We ran r²SCAN+rVV10 on Sr3Sc2O6 (I4/mmm, tetragonal) and found that its harmonic average of the effective mass of holes over crystal directions is 1.300 m₀.